1. orthorhombic MgFeCrO$_4$ [Imma], temperature: 300, mass of: Fe, mass: 300.0: Boltzmann equation in r2SCAN+U, with Fe's mass set to 300 mean width of the phonons, as a share of their frequency, at 300 K by the Boltzmann equation in r2SCAN+U, with one element's mass changed 1.07 %, share of the lattice thermal conductivity that is tunnelling between modes at 300 K by the Boltzmann equation in r2SCAN+U, with one element's mass changed 1.42 %, share of the heat-carrying phonons' scattering that is by four-phonon collisions at 300 K by the Boltzmann equation in r2SCAN+U, with one element's mass changed 4.1 %, free path beyond which half of the heat is carried at 300 K by the Boltzmann equation in r2SCAN+U, with one element's mass changed 252.9 nm
2. tetragonal spinel copper chromite, temperature: 300, mass of: Cu, mass: 16.0: Boltzmann equation in r2SCAN+U, with Cu's mass set to 16 mean width of the phonons, as a share of their frequency, at 300 K by the Boltzmann equation in r2SCAN+U, with one element's mass changed 3.00 %, share of the lattice thermal conductivity that is tunnelling between modes at 300 K by the Boltzmann equation in r2SCAN+U, with one element's mass changed 5.35 %, share of the heat-carrying phonons' scattering that is by four-phonon collisions at 300 K by the Boltzmann equation in r2SCAN+U, with one element's mass changed 9.7 %, free path beyond which half of the heat is carried at 300 K by the Boltzmann equation in r2SCAN+U, with one element's mass changed 67.9 nm
3. LiNiSnO4 [Imma], temperature: 300, mass of: Sn, mass: 47.9: Boltzmann equation in r2SCAN+U, with Sn's mass set to 47.9 mean width of the phonons, as a share of their frequency, at 300 K by the Boltzmann equation in r2SCAN+U, with one element's mass changed 2.21 %, share of the lattice thermal conductivity that is tunnelling between modes at 300 K by the Boltzmann equation in r2SCAN+U, with one element's mass changed 5.09 %, share of the heat-carrying phonons' scattering that is by four-phonon collisions at 300 K by the Boltzmann equation in r2SCAN+U, with one element's mass changed 6.9 %, free path beyond which half of the heat is carried at 300 K by the Boltzmann equation in r2SCAN+U, with one element's mass changed 36.0 nm
4. huntite-type neodymium ferroborate, temperature: 300, mass of: Nd, mass: 40.0: Boltzmann equation in r2SCAN+U, with Nd's mass set to 40 mean width of the phonons, as a share of their frequency, at 300 K by the Boltzmann equation in r2SCAN+U, with one element's mass changed 2.19 %, share of the lattice thermal conductivity that is tunnelling between modes at 300 K by the Boltzmann equation in r2SCAN+U, with one element's mass changed 15.45 %, share of the heat-carrying phonons' scattering that is by four-phonon collisions at 300 K by the Boltzmann equation in r2SCAN+U, with one element's mass changed 18.8 %, free path beyond which half of the heat is carried at 300 K by the Boltzmann equation in r2SCAN+U, with one element's mass changed 8.3 nm
5. MgCr2O4 [Fd-3m], temperature: 300, mass of: O, mass: 52.0: Boltzmann equation in r2SCAN+U, with O's mass set to 52 mean width of the phonons, as a share of their frequency, at 300 K by the Boltzmann equation in r2SCAN+U, with one element's mass changed 0.32 %, share of the lattice thermal conductivity that is tunnelling between modes at 300 K by the Boltzmann equation in r2SCAN+U, with one element's mass changed 1.57 %, share of the heat-carrying phonons' scattering that is by four-phonon collisions at 300 K by the Boltzmann equation in r2SCAN+U, with one element's mass changed 4.5 %, free path beyond which half of the heat is carried at 300 K by the Boltzmann equation in r2SCAN+U, with one element's mass changed 103.2 nm
6. Na2Ni3O5 [P-1], temperature: 300, mass of: Na, mass: 92.0: Boltzmann equation in r2SCAN+U, with Na's mass set to 92 mean width of the phonons, as a share of their frequency, at 300 K by the Boltzmann equation in r2SCAN+U, with one element's mass changed 1.40 %, share of the lattice thermal conductivity that is tunnelling between modes at 300 K by the Boltzmann equation in r2SCAN+U, with one element's mass changed 5.21 %, share of the heat-carrying phonons' scattering that is by four-phonon collisions at 300 K by the Boltzmann equation in r2SCAN+U, with one element's mass changed 5.3 %, free path beyond which half of the heat is carried at 300 K by the Boltzmann equation in r2SCAN+U, with one element's mass changed 46.8 nm
7. pseudobrookite-type iron dititanate, temperature: 300, mass of: O, mass: 4.9: Boltzmann equation in r2SCAN+U, with O's mass set to 4.9 mean width of the phonons, as a share of their frequency, at 300 K by the Boltzmann equation in r2SCAN+U, with one element's mass changed 2.61 %, share of the lattice thermal conductivity that is tunnelling between modes at 300 K by the Boltzmann equation in r2SCAN+U, with one element's mass changed 3.94 %, share of the heat-carrying phonons' scattering that is by four-phonon collisions at 300 K by the Boltzmann equation in r2SCAN+U, with one element's mass changed 8.7 %, free path beyond which half of the heat is carried at 300 K by the Boltzmann equation in r2SCAN+U, with one element's mass changed 81.5 nm
8. CrUO4 [Pbcn], temperature: 300, mass of: Cr, mass: 238.0: Boltzmann equation in r2SCAN+U, with Cr's mass set to 238 mean width of the phonons, as a share of their frequency, at 300 K by the Boltzmann equation in r2SCAN+U, with one element's mass changed 1.07 %, share of the lattice thermal conductivity that is tunnelling between modes at 300 K by the Boltzmann equation in r2SCAN+U, with one element's mass changed 3.05 %, share of the heat-carrying phonons' scattering that is by four-phonon collisions at 300 K by the Boltzmann equation in r2SCAN+U, with one element's mass changed 2.4 %, free path beyond which half of the heat is carried at 300 K by the Boltzmann equation in r2SCAN+U, with one element's mass changed 75.9 nm
9. monoclinic Rb$_2$Cu$_9$CdV$_6$O$_{26}$ [Pm], temperature: 300, mass of: Cd, mass: 63.5: Boltzmann equation in r2SCAN+U, with Cd's mass set to 63.5 mean width of the phonons, as a share of their frequency, at 300 K by the Boltzmann equation in r2SCAN+U, with one element's mass changed 7.83 %, share of the lattice thermal conductivity that is tunnelling between modes at 300 K by the Boltzmann equation in r2SCAN+U, with one element's mass changed 60.86 %, share of the heat-carrying phonons' scattering that is by four-phonon collisions at 300 K by the Boltzmann equation in r2SCAN+U, with one element's mass changed 26.9 %, free path beyond which half of the heat is carried at 300 K by the Boltzmann equation in r2SCAN+U, with one element's mass changed 4.0 nm
10. delafossite cuprous chromite, temperature: 300, grain: 20, mass of: O, mass: 27.0: Boltzmann equation in r2SCAN+U, with O's mass set to 27 mean width of the phonons, as a share of their frequency, at 300 K by the Boltzmann equation in r2SCAN+U, with one element's mass changed 0.82 %, share of the lattice thermal conductivity that is tunnelling between modes at 300 K by the Boltzmann equation in r2SCAN+U, with one element's mass changed 0.23 %, share of the heat-carrying phonons' scattering that is by four-phonon collisions at 300 K by the Boltzmann equation in r2SCAN+U, with one element's mass changed 14.9 %, free path beyond which half of the heat is carried at 300 K by the Boltzmann equation in r2SCAN+U, with one element's mass changed 56.5 nm
11. tetragonal PtVO$_4$ [I4$_1$md], temperature: 300, mass of: Pt, mass: 51.0: Boltzmann equation in r2SCAN+U, with Pt's mass set to 51 mean width of the phonons, as a share of their frequency, at 300 K by the Boltzmann equation in r2SCAN+U, with one element's mass changed 1.00 %, share of the lattice thermal conductivity that is tunnelling between modes at 300 K by the Boltzmann equation in r2SCAN+U, with one element's mass changed 2.00 %, share of the heat-carrying phonons' scattering that is by four-phonon collisions at 300 K by the Boltzmann equation in r2SCAN+U, with one element's mass changed 4.0 %, free path beyond which half of the heat is carried at 300 K by the Boltzmann equation in r2SCAN+U, with one element's mass changed 80.9 nm
12. monoclinic VB$_2$O$_4$ [C2/c], temperature: 300, mass of: V, mass: 16.0: Boltzmann equation in r2SCAN+U, with V's mass set to 16 mean width of the phonons, as a share of their frequency, at 300 K by the Boltzmann equation in r2SCAN+U, with one element's mass changed 0.36 %, share of the lattice thermal conductivity that is tunnelling between modes at 300 K by the Boltzmann equation in r2SCAN+U, with one element's mass changed 0.60 %, share of the heat-carrying phonons' scattering that is by four-phonon collisions at 300 K by the Boltzmann equation in r2SCAN+U, with one element's mass changed 2.1 %, free path beyond which half of the heat is carried at 300 K by the Boltzmann equation in r2SCAN+U, with one element's mass changed 83.3 nm